DFT results

PBE run on TlAgSe2 in P-31m finished: magnetic moment = 0.00 μB per atom